DFT results

formula & symmetry & functional & theoretical smallest direct gap [eV] & median energy of the optical transitions [eV] \\
\hline
K$_{2}$GeBr$_{6}$ & I4/m & HSEsol & 2.124 & 8.787 \\